Simulation summary

Task: estimate the r2SCAN result for HfZrTi$_2$N$_4$ (R3m, no. 160) (remark: doubtful: it includes the strain energy of another functional's geometry).
Answer: E$_f$ -1.94 eV per atom

Task: estimate the PBEsol result for ordered Ta$_{0.4}$Nb$_{0.6}$P (C2/m, no. 12) (constrained to the Ta$_2$Nb$_3$As$_5$ lattice).
Answer: electronic density of states near the Fermi level (within about 0.2 eV) 0.820 states/eV per atom